Computed values

| formula | system | method | remark | theoretical E_LUMO − E_HOMO of the reacted thin slab (surface states counted, any gas product removed) [eV] | vacuum-aligned highest occupied level of the product slab, free of gaseous products [eV] | lowest unoccupied energy level of the slab relative to vacuum after the reaction step and removal of any gaseous product [eV] |
|---|---|---|---|---|---|---|
| amorphous Si3N4 with 4.3 NH2 and 4.3 NH per nm² | etch step (*N)2(*NH)SiF + HF(g) + HF(g) → (*N)2SiF2 + *NH2 + HF(g) (HF breaking the Si-N back bond (to *NH), with a second HF as the proton's relay), at the Si that starts bonded to F at 1.61, N at 1.70, N at 1.78 and N at 1.82 Å, whose 1.70 Å bond breaks, 1.16 nm² cell | HSE06-D3(BJ)//r2SCAN+rVV10 | its edge-sharing tetrahedra may be unusually reactive; one patch of a glass that a learned potential made; one site of one small amorphous model; the path runs on past a lower adduct; the surface is metastable, as it has a lower form | 4.53 | -5.53 | -1.00 |